Crystal; Symmetry; Case; Method; Remark; Result
α-Al2O3; R-3c; interstitial W, in its lowest form at each charge; r²SCAN; not checked against measurements; "transition level ε(2+/1+) measured from the VBM 4.70 eV; pressure coefficient of the (+2/+1) charge transition level with respect to the valence band edge -8 meV/GPa; d[EC − ε(+2/+1)]/dP 58 meV/GPa"
CH3CCH(ads) → CH3C(ads) + CH(ads) on Al3Ti(110) with Al termination; -; -; harmonic transition-state theory on RPBE//rev-vdW-DF2; -; "log10 kf(200 °C) in s⁻¹ 3.6; log10 kf(300 °C) in s⁻¹ 5.3; log10 kf(400 °C) in s⁻¹ 6.4; log10 kb (s⁻¹ per site, unit coverages) at 300 °C 7.8; common logarithm of the reaction probability per molecule striking the surface from the gas at 300 °C -3.1"
Heusler Pd2ZrAl; -; -; TASK; "not checked against measurements; the lattice has imaginary phonons at 295 K in one or more functionals"; resistivity–mean free path product, constant-λ approximation 10.9 ×10⁻¹⁶ Ω m²
2H-tungsten diselenide; -; B(W) defect, using elemental reference phases for the atomic chemical potentials; HSE06; "a hybrid suits this metal reservoir poorly; not checked against measurements"; "defect formation energy E^f for a mid-gap Fermi level 4.89 eV; most stable charge state with the Fermi level at midgap -1 e; energy of formation for net charge 0 with the electron chemical potential at the VBM 5.09 eV; energy of formation for net charge -1 with the electron chemical potential at the VBM 5.65 eV; energy of formation for net charge -2 with the electron chemical potential at the VBM 6.75 eV"
m-Hf0.5Zr0.5O2 (P21/c); -; in-plane cell vectors of the polar phase's (011) plane scaled by -2% biaxial strain, own orientation of lowest energy, one special quasi-random Hf16Zr16O64 cell; r2SCAN+rVV10; not checked against measurements; "pseudocubic lattice parameter, shortest axis 5.135 Å; second-longest pseudocubic lattice parameter 5.145 Å; largest pseudocubic lattice parameter 5.387 Å"
diamond cubic silicon; Fd-3m, #227; Sc(Si) defect, charge 0, spin 1/2, about Cs symmetry, nucleus: Si with 4 Si at 2.32 to 2.36 Å, 2.32 Å from the atom with the most spin; DD-PBE0 on HSE06 geometries; "sensitive to the k-mesh; rough, as it's sensitive to the k-mesh; the isotropic part lacks core polarization"; "isotropic ²⁹Si hyperfine parameter A_iso 4.80 MHz; silicon-29 dipolar hyperfine coupling constant (A∥ − A_iso)/2 -2.69 MHz"
clean C54-TiSi2(001); -; "tricarbonyl(trimethylenemethane)ruthenium adsorbed on a full inhibitor layer of trimethoxy(propyl)silane (bound by Si(nPr)(OMe)3 → SiC5H13O2* + CH3O*; 1.3 per nm²), less one molecule per cell,, 1.57 nm² supercell"; optB88-vdW//r2SCAN+rVV10; "not checked against measurements; the slab has a lower form"; E_ads of the molecule (negative = bound) -3.17 eV
oxygen vacancy in amorphous indium–gallium–zinc oxide (In:Ga:Zn atomic ratio 10:1:1); -; averaged over all O with 2 In and 1 Zn nearest neighbours; r²SCAN; "a learned potential made the glass; not checked against measurements"; ΔE relative to the O-site average, q = +2 0.04 eV
dissociation of adsorbed HCl into adsorbed Cl and H on Si-terminated tetragonal MoSi2(112); -; -; optB88-vdW//rev-vdW-DF2; the same calculation in rev-vdW-DF2 missed its lab check; "transition-state energy relative to the adsorbed reactant 0.25 eV; transition-state energy relative to the gas-phase reactant -0.05 eV"
tetragonal (P42/nmc) ZrO2 with Gd on 6.25% of the cation sites and compensating vacancies on 1.56% of the O sites; -; clamped to the polar phase's (001) plane at -3% biaxial strain, in its own lowest orientation, one quasi-random Zr30Gd2O63 cell; r2SCAN+rVV10; not checked against measurements; "pseudocubic lattice parameter, shortest axis 4.935 Å; second-longest pseudocubic lattice parameter 5.118 Å; largest pseudocubic lattice parameter 5.236 Å"
gas-phase Cl⁺ formation via e⁻ + MnCl → Mn + Cl⁺ + 2e⁻; -; -; CCSD(T)//ωB97X-D3(BJ); not checked against measurements; thermochemical threshold at 0 K 16.37 eV
wurtzite-type Ga0.75Sc0.25N with charge-balanced vacancy concentrations of 2.08% on the cation sublattice and 2.08% on the N sublattice; -; fully relaxed, one Ga35Sc12N47 SQS, lowest unconstrained polarization switching pathway found for 48 f.u.; GGA-PBEsol; not checked against measurements; energy barrier for polarization reversal 82.8 meV per formula unit
bare Mo(110); -; "Mo(CO)6 adsorbed on a full inhibitor layer of butylamine (bound by BuNH2 → C4H10N* + ½ H2; 5.9 per nm²), less one molecule per cell,, 1.54 nm² cell"; transition-state theory on optB88-vdW//r2SCAN+rVV10; "not checked against measurements; it binds more strongly between the inhibitors; its electronic state is in doubt; with estimated vibrations"; "Arrhenius Ea for molecular desorption at 250 °C 0.55 eV; common logarithm of k_des in s⁻¹ for the molecularly adsorbed species leaving intact at 150 °C 9.9; common logarithm of k_des in s⁻¹ for the molecularly adsorbed species leaving intact at 250 °C 11.1; common logarithm of k_des in s⁻¹ for the molecularly adsorbed species leaving intact at 350 °C 12.0"
SrSn4; Cmcm, #63; structure optimized with r2SCAN, axes chosen so that b > c > a; LAK + Boltzmann transport with a constant mean free path; the same calculation in r2SCAN missed its lab check; "295 K ordinary Hall coeff. (low field, B along a, − for electrons, + for holes) 1.17 ×10⁻¹⁰ m³/C; weak-field ordinary Hall coefficient at 295 K with the magnetic field along the b axis 2.58 ×10⁻¹⁰ m³/C; 295 K low-field ordinary Hall coefficient (B along c, electrons negative, holes positive) -0.075 ×10⁻¹⁰ m³/C; low-field ordinary Hall constant at 295 K, averaged over field directions (positive if hole-like) 1.22 ×10⁻¹⁰ m³/C"
amorphous form of InGaZnO4; -; "In atom (bonded to 5 O and 1 H; to 5 O without the defect; 2.02 Å from the defect) at interstitial H (charge -1; as H on metal; nearest metals In at 1.8 Å, In at 2.0 Å, Ga at 3.0 Å, Ga at 3.0 Å and In at 3.1 Å)"; HSE06 on r2SCAN geometries; "such values missed their lab check, which had only other elements; a learned potential made the glass; usually not the lowest form at this charge; includes a lasting rearrangement of the glass"; ¹¹⁵In quadrupolar coupling constant C_Q -205 MHz
BN; F-43m; Si on B's site, charge +1, no free-carrier scattering, 1e20 defects/cm³; HSE06 (partly with r2SCAN force constants) + T-matrix and Boltzmann transport; "the same calculation in r2SCAN missed its lab check on dopants that give free carriers; the defect's scattering is probably a little low"; "lattice thermal conductivity κL at 300 K for a boundary mean free path of 20 nm 60.2 W/m·K; lattice thermal conductivity κL at 300 K for a boundary mean free path of 100 nm 159 W/m·K; lattice thermal conductivity κL at 300 K for a boundary mean free path of 1000 nm 331 W/m·K"
Al at the Σ5 (310)[001] symmetric tilt grain boundary in fcc Ir; -; one solute atom per 0.94 nm²; RPBE; the same calculation in r2SCAN missed its lab check; lowest segregation energy, referenced to a substitutional site in bulk Ir (negative values favour segregation) -0.19 eV
dissociative attachment process e + TaCl4Br → Br + TaCl4⁻ in the gas phase; -; -; r2SCAN-D4//ωB97X-D3(BJ); "not checked against measurements; a ground state's spin is unsure"; thermochemical threshold at 0 K 1.41 eV
bulk ZnO (P63mc) in which niobium occupies 6.25% of the zinc positions (impurity density 2.6×10²¹ cm⁻³); -; neutral dopants on a regular lattice, r2SCAN cell of the dopant-free crystal, SOC off; LAK on r2SCAN geometries; not checked against measurements; "mean energy of the second-lowest majority-spin Nb d level in the conduction band (above the valence band edge) 4.80 eV; bottom of the second-lowest majority-spin Nb d level in the conduction band (above the valence band edge) 4.32 eV; top of the second-lowest majority-spin Nb d level in the conduction band (above the valence band edge) 5.99 eV; filling of the second-lowest majority-spin Nb d level in the conduction band 0.0 %; share on Nb of the second-lowest majority-spin Nb d level in the conduction band 53 %"
compacted amorphous SiO2; -; one CO2 molecule, most favorable site in one cell, center to nearest glass atom 3.02 Å before insertion, shortest contact after insertion 2.68 Å for O–O; r2SCAN+rVV10; "not checked against measurements; the glass is a bond-switching model"; "dissolution energy (referenced to the free gas, negative if favorable) -0.32 eV; zero-point energy (ZPE) contribution to the energy of solution 0.04 eV"
gaseous La(SH); -; name: (sulfanyl)lanthanum; ωB97M-V without VV10//ωB97X-D3(BJ); spin-contaminated; molecular dipole moment 3.58 D
NH2 adsorbed on TiN(111) terminated by a complete O layer on the sites of the next N layer; -; molecularly adsorbed at 1.08 per nm²; RPA@PBEsol//r2SCAN+rVV10; "not checked against measurements; an idealized termination; a bond of the surface opens"; adsorption energy (negative if bound) -2.52 eV
Te-substituted GaN (P63mc, N-site dopant fraction 1.39%, dopant density 6.1×10²⁰ cm⁻³); -; neutral dopants on a regular lattice, r2SCAN cell of the dopant-free crystal, SOC off; r²SCAN; not checked against measurements; height of the Fermi level above the conduction band bottom 0.954 eV
T-phase (P42/nmc) HfO2 (112) film with 8 layers of metal ions and vacuum on both sides; -; O exchanged for NH on both surfaces at 3 per 36 Å² each, indexed to lattice parameters 3.6, 3.6 and 5.2 Å; r2SCAN+rVV10; "not checked against measurements; sensitive to the arrangement of H"; "absolute vacuum-level difference between the two surfaces 0.00 eV; ionisation potential shift relative to the clean slab (measured from the bulk valence band maximum, averaged over the two faces) -0.75 eV"
amorphous ternary oxide containing indium and zinc in a mole ratio of 1 to 5; -; "O atom (bonded to 1 In and 3 Zn; 2.82 Å from the defect) at interstitial H (charge -1; as H on metal; nearest metals Zn at 1.7 Å, Zn at 1.7 Å, In at 2.7 Å, In at 3.0 Å and Zn at 3.0 Å)"; HSE06 on r2SCAN geometries; "such values missed their lab check; a learned potential made the glass; usually not the lowest form at this charge"; ¹⁷O C_Q -2.29 MHz
AlH(N(CH3)3) adsorbed on Al/Sc-terminated Al3Sc(111); -; -; rev-vdW-DF2; -; "adsorbate net charge from Bader charge analysis -0.35 e; work function change upon adsorption at one adsorbate per 1.16 nm² -1.75 eV; highest harmonic wavenumber of the adsorbate 3043 cm⁻¹"
perovskite-type SrZrO3 in which calcium replaces 4 of the strontium atoms in 8 formula units; -; single SQS, relaxed to zero stress; HSE06 on r2SCAN+rVV10 geometries; "not checked against measurements; the perovskite cell's tilts and polarity may come from its cation order"; total energy relative to the perovskite end members (0.5 SrZrO3 + 0.5 CaZrO3) 51.0 meV per formula unit
amorphous indium zinc oxide (2:1 In:Zn) with one O replaced by Cl; -; at an O site originally bonded to Zn at 1.87 Å, In at 2.04 Å, Zn at 2.05 Å, Fermi level at the conduction band minimum, against ½Cl2 and ½O2; HSE06; "a learned potential made the glass; not checked against measurements; one site in one model"; "E_f (q = +1) 0.79 eV; E_f (q = -1) 2.05 eV"
an intermediate of the gas-phase ligand exchange RuF5 + AlCl3 → RuClF4 + AlCl2F; -; quartet, with both the old and the new bonds, off the path; ωB97X-D3(BJ); spin-contaminated; "interatomic distance R(Ru-F) for the bond cleaved during the reaction 2.03 Å; Mayer bond order of the Ru–F bond broken in the reaction 0.38; interatomic distance R(Al-Cl) for the bond cleaved during the reaction 2.28 Å; Mayer bond order of the Al–Cl bond broken in the reaction 0.62; r(Ru–Cl) for the bond made in the reaction 2.37 Å; ruthenium-chlorine bond order from Mayer analysis for the bond that the reaction forms 0.74"
gas-phase reaction P(OtBu)3 + H2O → P(OH)(OtBu)2 + tBuOH; -; -; CCSD(T)//PBE0-D3(BJ); not checked against measurements; molar enthalpy of reaction, Δ_rH_m, at 298 K 2.8 kJ mol⁻¹
Si4O5N2/Si(001) interface with a nearby oxygen vacancy; -; 0.3 Å into the a-Si4O5N2 from interface 1; HISS; "one site in one model; shallow levels aren't counted"; stable charge q for EV ≤ EF ≤ EC of Si 0.00 e
clean Ru(0001) surface; -; inhibitor layer of iodoethane (bound by EtI → C2H4* + I* + ½ H2), surface cell area 1.57 nm², 0.6 molecules nm⁻²; r2SCAN+rVV10; the first product reacted further; "average carbon–ruthenium distance for the bonds that attach the adsorbate to the surface 2.27 Å; mean qB of the largest adsorbed fragment of each molecule -0.35 e; inhibitor-induced change in the dipole moment of the cell, relative to the uninhibited surface, positive if its positive end points away from the surface 0.46 e Å"